Calculated properties

compound  space group  theory  remark  result
SnCa4Te5  I4/mmm  r²SCAN+rVV10 and r²SCAN  -  wavenumber ν̃ of the most intense IR line 10 cm⁻¹; infrared intensity IIR of the strongest IR-active phonon 1454 km/mol; total IR intensity 3898 km/mol; maximum polar-mode LO frequency ωLO 215 cm⁻¹
ZnCu2Ni  P4/mmm  r²SCAN  -  rms atomic displacement of nickel per Cartesian direction at 298 K 0.075 angstrom; rms atomic displacement of copper per Cartesian direction at 298 K 0.076 angstrom; rms atomic displacement of zinc per Cartesian direction at 298 K 0.075 angstrom
LiFeAsO5H  P-1  r²SCAN+U  -  E above hull 0.0 meV atom⁻¹; D_calc 3.87 g/cm3
Al2VO7B2  R32  r²SCAN+U  without LO-TO splitting  highest phonon wavenumber at q = 0 (without LO–TO splitting) 1296 cm⁻¹